{"formula": "bare Ta(110)", "case": "surface Ta atom (bonded to H and 10 Ta, and to Ru of the adsorbate; 0.1 Å above the adsorbate-free surface's top heavy atom) beside reacted Ru(EtCp)2 (split into C14H17Ru (on Ta) and H (on Ta)), coverage 0.81 per nm²", "xc": "r2SCAN ΔSCF on r2SCAN+rVV10 geometries", "remark": "its lab check passed, but had no case like this; other products may be lower", "core-level Ta 4f7/2 binding energy (from the Fermi level, calibrated to one measured line) [eV]": 22.15, "core-level Ta 4f7/2 binding-energy shift (relative to the substrate's own line) [eV]": 0.58, "initial-state part of the Ta 4f7/2 shift (relative to the substrate's own line) [eV]": 0.59, "final-state (screening) part of the Ta 4f7/2 shift (relative to the substrate's own line) [eV]": -0.01}